First-principles data

IrRhY₂Si₂ (Pmc2₁, #26) by r²SCAN → formation energy per atom -1.1 eV atom⁻¹
VPb₂CsI₈ (P1̄, #2) by r2SCAN+U+rVV10 → normalized first moment of the occupied V 3d projected density of states about the VBM -1.73 eV, I 5p electron count per atom (filled states) 5.3, normalized first moment of the occupied I 5p projected density of states about the VBM -1.60 eV
AuIr₃La₂Sb₄ (P4̄m2, #115) by r²SCAN → formation energy per atom -0.7 eV atom⁻¹
PaCoF₆ (R3̄, #148) by r2SCAN+U → onset of opposite-spin states below the top of the valence band 2.85 eV, E_CBM(opposite spin) − E_CBM 0.57 eV
wurtzite AlP (P63mc) by r2SCAN shifted to the HSE06 gap → refractive index perpendicular to the c axis at 589 nm 2.87, index of refraction along c at a wavelength of 589 nm 2.94 [measured: AlP (F-43m): refractive index 2.97 (at the band-gap photon energy); AlP (zincblende, F-43m): refractive index 3 (300 K)]
BaGaAlSe4 (P4/nbm) by r2SCAN+rVV10 → absolute value of the nuclear quadrupole coupling constant of gallium 7.04 MHz, highest pure quadrupole resonance frequency of gallium 3.52 MHz, electric field gradient (EFG) Vzz at aluminum nuclei -0.40 ×10²¹ V/m², (Vxx − Vyy)/Vzz at the Al site 0.00, absolute value of the nuclear quadrupole coupling constant of aluminum 1.41 MHz, highest pure quadrupole resonance frequency of aluminum 0.424 MHz
TaCr2Si6 (C222) by r²SCAN → mean Bader charge on tantalum atoms 0.80 e, mean Bader charge on chromium atoms 0.53 e, mean Bader charge on silicon atoms -0.31 e
La2MgNi4Ga3 (P-4m2) by r²SCAN → interband ε2 at 3 eV 9.5, interband ε2 at 5 eV 5.7